Calculated properties

## tetragonal ZnSbAsO6 in #102, temperature: 300
Boltzmann equation in the hybrid HSE06 results
HSE06 lattice thermal conductivity κ_lat at 300 K, averaged over x, y and z: 17.0 W m⁻¹ K⁻¹
HSE06-BTE phonon thermal conductivity at 300 K, minimised over all directions: 16.90 W m⁻¹ K⁻¹
κL anisotropy (max/min) at 300 K from the HSE06 phonon BTE: 1.01
mean ratio of phonon linewidth to phonon frequency at 300 K from the Boltzmann equation with HSE06 force constants: 1.14 %
coherence fraction κC/κL at 300 K (HSE06, BTE): 2.51 %

## ZnTe, temperature: 300
Boltzmann equation in the hybrid HSE06 results
HSE06 lattice thermal conductivity κ_lat at 300 K, averaged over x, y and z: 17.4 W m⁻¹ K⁻¹
HSE06-BTE phonon thermal conductivity at 300 K, minimised over all directions: 17.35 W m⁻¹ K⁻¹
κL anisotropy (max/min) at 300 K from the HSE06 phonon BTE: 1.00
mean ratio of phonon linewidth to phonon frequency at 300 K from the Boltzmann equation with HSE06 force constants: 0.99 %
coherence fraction κC/κL at 300 K (HSE06, BTE): 0.68 %
experiment: thermal conductivity = 0.18 W/(cm K) (cubic, 300 K)

## rhombohedral AlRhO3 in #160, temperature: 300
Boltzmann equation in the hybrid HSE06 results
HSE06 lattice thermal conductivity κ_lat at 300 K, averaged over x, y and z: 94.5 W m⁻¹ K⁻¹
HSE06-BTE phonon thermal conductivity at 300 K, minimised over all directions: 47.36 W m⁻¹ K⁻¹
κL anisotropy (max/min) at 300 K from the HSE06 phonon BTE: 2.49
mean ratio of phonon linewidth to phonon frequency at 300 K from the Boltzmann equation with HSE06 force constants: 0.45 %
coherence fraction κC/κL at 300 K (HSE06, BTE): 0.23 %

## hexagonal AlSi2C2N in #186, temperature: 300
Boltzmann equation in the hybrid HSE06 results
HSE06 lattice thermal conductivity κ_lat at 300 K, averaged over x, y and z: 300.8 W m⁻¹ K⁻¹
HSE06-BTE phonon thermal conductivity at 300 K, minimised over all directions: 206.86 W m⁻¹ K⁻¹
κL anisotropy (max/min) at 300 K from the HSE06 phonon BTE: 1.68
mean ratio of phonon linewidth to phonon frequency at 300 K from the Boltzmann equation with HSE06 force constants: 0.16 %
coherence fraction κC/κL at 300 K (HSE06, BTE): 0.05 %

## tetragonal MgAl2S4 in #82, temperature: 300
Boltzmann equation in the hybrid HSE06 results
HSE06 lattice thermal conductivity κ_lat at 300 K, averaged over x, y and z: 13.0 W m⁻¹ K⁻¹
HSE06-BTE phonon thermal conductivity at 300 K, minimised over all directions: 11.73 W m⁻¹ K⁻¹
κL anisotropy (max/min) at 300 K from the HSE06 phonon BTE: 1.32
mean ratio of phonon linewidth to phonon frequency at 300 K from the Boltzmann equation with HSE06 force constants: 0.75 %
coherence fraction κC/κL at 300 K (HSE06, BTE): 0.67 %

## monoclinic Cu2Ta4O11 in #15, temperature: 300
Boltzmann equation in the hybrid HSE06 results
HSE06 lattice thermal conductivity κ_lat at 300 K, averaged over x, y and z: 2.68 W m⁻¹ K⁻¹
HSE06 average phonon linewidth-to-frequency ratio at 300 K: 2.9 %
coherence fraction κC/κL at 300 K (HSE06, BTE): 24.11 %

## c-BN, temperature: 300
Boltzmann equation in the hybrid HSE06 results
HSE06 lattice thermal conductivity κ_lat at 300 K, averaged over x, y and z: 971.2 W m⁻¹ K⁻¹
HSE06-BTE phonon thermal conductivity at 300 K, minimised over all directions: 971.23 W m⁻¹ K⁻¹
κL anisotropy (max/min) at 300 K from the HSE06 phonon BTE: 1.00
mean ratio of phonon linewidth to phonon frequency at 300 K from the Boltzmann equation with HSE06 force constants: 0.04 %
coherence fraction κC/κL at 300 K (HSE06, BTE): 0.17 %
experiment: thermal conductivity = 748 W/(m K) (cubic, 300 K)

## GeSi2N2 in Cmc21, temperature: 300
Boltzmann equation in the hybrid HSE06 results
HSE06 lattice thermal conductivity κ_lat at 300 K, averaged over x, y and z: 49.3 W m⁻¹ K⁻¹
HSE06-BTE phonon thermal conductivity at 300 K, minimised over all directions: 38.33 W m⁻¹ K⁻¹
κL anisotropy (max/min) at 300 K from the HSE06 phonon BTE: 1.65
mean ratio of phonon linewidth to phonon frequency at 300 K from the Boltzmann equation with HSE06 force constants: 0.30 %
coherence fraction κC/κL at 300 K (HSE06, BTE): 0.00 %

## tetragonal ZnBeTe2 in #115, temperature: 300
Boltzmann equation in the hybrid HSE06 results
HSE06 lattice thermal conductivity κ_lat at 300 K, averaged over x, y and z: 13.6 W m⁻¹ K⁻¹
HSE06-BTE phonon thermal conductivity at 300 K, minimised over all directions: 8.13 W m⁻¹ K⁻¹
κL anisotropy (max/min) at 300 K from the HSE06 phonon BTE: 2.00
mean ratio of phonon linewidth to phonon frequency at 300 K from the Boltzmann equation with HSE06 force constants: 0.71 %
coherence fraction κC/κL at 300 K (HSE06, BTE): 1.58 %

## NaNbO2 in R3m, temperature: 300
Boltzmann equation in the hybrid HSE06 results
HSE06 lattice thermal conductivity κ_lat at 300 K, averaged over x, y and z: 28.2 W m⁻¹ K⁻¹
HSE06-BTE phonon thermal conductivity at 300 K, minimised over all directions: 7.92 W m⁻¹ K⁻¹
κL anisotropy (max/min) at 300 K from the HSE06 phonon BTE: 4.85
mean ratio of phonon linewidth to phonon frequency at 300 K from the Boltzmann equation with HSE06 force constants: 0.89 %
coherence fraction κC/κL at 300 K (HSE06, BTE): 0.35 %

## zincblende MgS, temperature: 300
Boltzmann equation in the hybrid HSE06 results
HSE06 lattice thermal conductivity κ_lat at 300 K, averaged over x, y and z: 42.3 W m⁻¹ K⁻¹
HSE06-BTE phonon thermal conductivity at 300 K, minimised over all directions: 42.28 W m⁻¹ K⁻¹
κL anisotropy (max/min) at 300 K from the HSE06 phonon BTE: 1.00
mean ratio of phonon linewidth to phonon frequency at 300 K from the Boltzmann equation with HSE06 force constants: 0.65 %
coherence fraction κC/κL at 300 K (HSE06, BTE): 0.45 %

## tetragonal B4AsP3 in #121, temperature: 300
Boltzmann equation in the hybrid HSE06 results
HSE06 lattice thermal conductivity κ_lat at 300 K, averaged over x, y and z: 309.5 W m⁻¹ K⁻¹
HSE06-BTE phonon thermal conductivity at 300 K, minimised over all directions: 287.81 W m⁻¹ K⁻¹
κL anisotropy (max/min) at 300 K from the HSE06 phonon BTE: 1.11
mean ratio of phonon linewidth to phonon frequency at 300 K from the Boltzmann equation with HSE06 force constants: 0.10 %
coherence fraction κC/κL at 300 K (HSE06, BTE): 0.00 %